Computed values

| formula | symmetry | functional | result |
|---|---|---|---|
| Ca₄Au₅Zn₃ | No. 6 | r2SCAN | ⟨q_Bader⟩(Ca) 1.42 e; ⟨q_Bader⟩(Au) -1.16 e; ⟨q_Bader⟩(Zn) 0.04 e |
| Ti₂FeCo | No. 123 | r2SCAN | ⟨q_Bader⟩(Ti) 1.28 e; ⟨q_Bader⟩(Fe) -1.27 e; ⟨q_Bader⟩(Co) -1.29 e |